{"formula": "Zr6GeSb2", "sg": "P-62m", "case": "(10-10) surface, 13.0 Å film", "xc": "GGA-PBEsol", "surface energy [J/m2]": 1.7}
{"formula": "orthorhombic ScZr₂As", "sg": "Cmcm", "case": "point defect Si_As, substituted fraction x = 1/6", "xc": "SevenNet-0 (machine-learned potential)", "substitution energy [eV]": 0.6}
{"formula": "Ba2Ga3Si", "sg": "P-6m2", "case": "(11-20) surface, 6.5 Å film", "xc": "HSE", "work function [eV]": 3.1}
{"formula": "akimotoite (magnesium metasilicate)", "case": "point defect Rh_Mg, substituted fraction x = 1/14", "xc": "BLYP", "net spin moment of the cell [μB]": 1}
{"formula": "trigonal VHfTaC₃", "sg": "P3m1", "case": "point defect Va_Hf⁰ (site 1 of 2), 48-atom supercell", "xc": "r²SCAN", "density of states within about 0.4 eV of the Fermi level [states/eV per atom]": 0.274}
{"formula": "monoclinic TiV₃C₂AsP", "sg": "Cm", "xc": "GGA-PBEsol", "volume [Å³/atom]": 11}
{"formula": "monoclinic Ba₂GeSe₄", "sg": "P2₁/m", "case": "point defect P_Se (site 2 of 3), substituted fraction x = 1/16", "xc": "optB88-vdW", "remark": "doubtful: it includes the strain energy of another functional's geometry", "substitution energy [eV]": 2.2}
{"formula": "tetragonal Ti₂PdIn", "sg": "P4/mmm", "case": "point defect Cᵢ⁰, 32-atom supercell, elemental reference states", "xc": "r²SCAN", "defect formation energy [eV]": -1.1}